Computed values

We ran r2SCAN+rVV10 on the band of the Al-O stretch of OH2 bonded to Al (mixed with the motion of the slab's own bonds; 2 modes per cell) on AlN(0001) surface with 75% of the surface Al sites terminated by OH and 25% by H2O (1.0 nm² per periodic cell) (remark: the slab has an unscreened polarization field; noisy force constants) and found that its Cartesian IFC between the bonded atoms in the bond direction is 9.7 eV/Å² and its contribution of the assigned motion to the band is 54 %.